Calculated properties

Q: What does RPBE//rev-vdW-DF2 give for the reaction RhCl(PF3)2* + Si* → Rh(PF3)2* + SiCl* on Si-terminated MnP-type RhSi(011) (axes b < a < c) (remark: a lower minimum lies just before the saddle)?
A: The activation barrier from reactants adsorbed at infinite separation is 0.47 eV.

Q: What does r2SCAN+rVV10//rev-vdW-DF2 give for the elementary step SiH<sub>4</sub>(ads) + I(ads) → SiH<sub>3</sub>(ads) + HI(ads) on the Si-terminated (10-12) surface of TaSi<sub>2</sub> (remark: the same calculation in rev-vdW-DF2 missed its lab check; the surface itself rearranges; the barrier may be far too high, as the path may not begin at the reactant's lowest pose)?
A: The activation barrier from reactants adsorbed at infinite separation is 1.77 eV.

Task: estimate the rev-vdW-DF2 result for the surface reaction Al(C<sub>2</sub>H<sub>5</sub>)<sub>2</sub>* + IrCl(CO)<sub>3</sub>* ⟶ Al(C<sub>2</sub>H<sub>5</sub>)<sub>2</sub>Cl* + Ir(CO)<sub>3</sub>* on the Al/Ir-terminated IrAl(110) slab (remark: this method missed its lab check; only an estimate, as no saddle converged).
Answer: activation barrier from reactants adsorbed at infinite separation 0.09 eV

Task: estimate the rev-vdW-DF2 result for the reaction WF2* + H* → WF* + HF* on Si-terminated tetragonal WSi2(112) (remark: this method missed its lab check; the saddle is only one stage's, and another may be higher; DFT didn't follow the whole path).
Answer: activation barrier from reactants adsorbed at infinite separation 1.23 eV